Computed values

r2SCAN gives Ag_i diffusion in ferroelectric orthorhombic HfO2 (path: the lowest for long-range travel along one line, charge 0) (remark: a rival form or path lies close; the supercell may bias an open shell's anisotropy; not checked against measurements) a lowest principal value of the migration dipole tensor, P_saddle − ⟨P_ground⟩ with the ground state averaged over its orientations (positive when it dilates the lattice) of -4.4 eV, an intermediate principal value of the saddle-point elastic dipole tensor relative to the orientation-averaged ground state (positive = expansive) of 8.1 eV and a highest principal value of the activation elastic dipole tensor (saddle point minus orientation-averaged ground state, positive for expansion) of 8.7 eV.

HSE06 predicts that Cr migration by the interstitial mechanism in 3C-SiC in F-43m (path: the lowest for long-range travel, charge +1) (remark: not checked against measurements) has a lowest principal value of the migration dipole tensor, P_saddle − ⟨P_ground⟩ with the ground state averaged over its orientations (positive when it dilates the lattice) of -7.0 eV, an intermediate principal value of the saddle-point elastic dipole tensor relative to the orientation-averaged ground state (positive = expansive) of 11.6 eV and a highest principal value of the activation elastic dipole tensor (saddle point minus orientation-averaged ground state, positive for expansion) of 11.6 eV.

r2SCAN predicts that Cl migration by the interstitial mechanism in beta-Ga2O3 in C2/m (path: the lowest for long-range travel along one line, charge -1) (remark: a rival form or path lies close; not checked against measurements) has a lowest principal value of the migration dipole tensor, P_saddle − ⟨P_ground⟩ with the ground state averaged over its orientations (positive when it dilates the lattice) of -4.1 eV, an intermediate principal value of the saddle-point elastic dipole tensor relative to the orientation-averaged ground state (positive = expansive) of -1.6 eV and a highest principal value of the activation elastic dipole tensor (saddle point minus orientation-averaged ground state, positive for expansion) of 6.8 eV.

HSE06 gives Cl_i diffusion in θ-Al2O3 in C2/m (path: the lowest for long-range travel along one line, charge -1) (remark: not checked against measurements) a lowest principal value of the migration dipole tensor, P_saddle − ⟨P_ground⟩ with the ground state averaged over its orientations (positive when it dilates the lattice) of -16.8 eV, an intermediate principal value of the saddle-point elastic dipole tensor relative to the orientation-averaged ground state (positive = expansive) of -2.8 eV and a highest principal value of the activation elastic dipole tensor (saddle point minus orientation-averaged ground state, positive for expansion) of 16.1 eV.

HSE06 gives P_i diffusion in zinc-blende Si0.5Ge0.5 in F-43m (an ordered alloy, path: the lowest for long-range travel, charge +1) (remark: a rival form or path lies close; not checked against measurements) a lowest principal value of the migration dipole tensor, P_saddle − ⟨P_ground⟩ with the ground state averaged over its orientations (positive when it dilates the lattice) of -12.4 eV, an intermediate principal value of the saddle-point elastic dipole tensor relative to the orientation-averaged ground state (positive = expansive) of 0.5 eV and a highest principal value of the activation elastic dipole tensor (saddle point minus orientation-averaged ground state, positive for expansion) of 6.6 eV.

PBEsol predicts that K migration by the interstitial mechanism in bixbyite In2O3 in Ia-3 (path: the lowest for long-range travel, charge +1) (remark: a rival form or path lies close; not checked against measurements) has a lowest principal value of the migration dipole tensor, P_saddle − ⟨P_ground⟩ with the ground state averaged over its orientations (positive when it dilates the lattice) of -1.6 eV, an intermediate principal value of the saddle-point elastic dipole tensor relative to the orientation-averaged ground state (positive = expansive) of 5.1 eV and a highest principal value of the activation elastic dipole tensor (saddle point minus orientation-averaged ground state, positive for expansion) of 5.5 eV.

PBEsol gives migration of the N_O–v_O pair in monoclinic O2Zr in P21/c (path: the lowest for long-range travel along one line, charge -1) (remark: a rival form or path lies close; not checked against measurements) a lowest principal value of the migration dipole tensor, P_saddle − ⟨P_ground⟩ with the ground state averaged over its orientations (positive when it dilates the lattice) of -6.6 eV, an intermediate principal value of the saddle-point elastic dipole tensor relative to the orientation-averaged ground state (positive = expansive) of -2.8 eV and a highest principal value of the activation elastic dipole tensor (saddle point minus orientation-averaged ground state, positive for expansion) of 1.3 eV.

PBEsol gives Cu_i diffusion in bixbyite O3Sc2 (path: the lowest for long-range travel, charge +1) (remark: a rival form or path lies close; not checked against measurements) a lowest principal value of the migration dipole tensor, P_saddle − ⟨P_ground⟩ with the ground state averaged over its orientations (positive when it dilates the lattice) of -4.6 eV, an intermediate principal value of the saddle-point elastic dipole tensor relative to the orientation-averaged ground state (positive = expansive) of 2.6 eV and a highest principal value of the activation elastic dipole tensor (saddle point minus orientation-averaged ground state, positive for expansion) of 3.9 eV.

HSE06 gives migration of the Zr_Ga–v_Ga pair in wurtzite GaN (path: the lowest for long-range travel, charge -2) (remark: a rival form or path lies close; not checked against measurements) a lowest principal value of the migration dipole tensor, P_saddle − ⟨P_ground⟩ with the ground state averaged over its orientations (positive when it dilates the lattice) of -3.3 eV, an intermediate principal value of the saddle-point elastic dipole tensor relative to the orientation-averaged ground state (positive = expansive) of 1.4 eV and a highest principal value of the activation elastic dipole tensor (saddle point minus orientation-averaged ground state, positive for expansion) of 15.3 eV.

PBEsol predicts that migration of the Mg_Al–v_Al pair in wurtzite AlN (path: the lowest for long-range travel within one plane, charge -4) (remark: the pair may not be bound; a rival form or path lies close; not checked against measurements) has a lowest principal value of the migration dipole tensor, P_saddle − ⟨P_ground⟩ with the ground state averaged over its orientations (positive when it dilates the lattice) of -11.5 eV, an intermediate principal value of the saddle-point elastic dipole tensor relative to the orientation-averaged ground state (positive = expansive) of -0.4 eV and a highest principal value of the activation elastic dipole tensor (saddle point minus orientation-averaged ground state, positive for expansion) of 3.8 eV.

r2SCAN predicts that migration of the B_C–v_C pair in cubic diamond (C) (path: the lowest for long-range travel, charge -1) (remark: this method missed its lab check) has a lowest principal value of the migration dipole tensor, P_saddle − ⟨P_ground⟩ with the ground state averaged over its orientations (positive when it dilates the lattice) of -26.8 eV, an intermediate principal value of the saddle-point elastic dipole tensor relative to the orientation-averaged ground state (positive = expansive) of 8.9 eV and a highest principal value of the activation elastic dipole tensor (saddle point minus orientation-averaged ground state, positive for expansion) of 14.5 eV.

PBEsol predicts that In_i diffusion in hexagonal La2O3 in P-3m1 (path: the lowest for long-range travel within one plane, charge +1) (remark: a rival form or path lies close; not checked against measurements) has a lowest principal value of the migration dipole tensor, P_saddle − ⟨P_ground⟩ with the ground state averaged over its orientations (positive when it dilates the lattice) of -1.6 eV, an intermediate principal value of the saddle-point elastic dipole tensor relative to the orientation-averaged ground state (positive = expansive) of 8.0 eV and a highest principal value of the activation elastic dipole tensor (saddle point minus orientation-averaged ground state, positive for expansion) of 22.4 eV.